MoMnAs (space group F-43m) was studied in GGA-PBEsol, where its formation energy equals -0.23 eV/atom.
Within HSE, Hf₅Zr₂C₇ (space group I4/mmm, no. 139) is found to have a formation energy of -1.04 eV/atom.
Within HSE, Sc₄Pt₃Ga (space group R3̄m, no. 166) (remark: doubtful: it includes the strain energy of another functional's geometry) is found to have a formation energy of -1.22 eV/atom.
Nb₂N₃ (space group Pnma, no. 62) was studied in r²SCAN+SOC (remark: doubtful: it includes the strain energy of another functional's geometry), where its formation energy equals -1.13 eV/atom.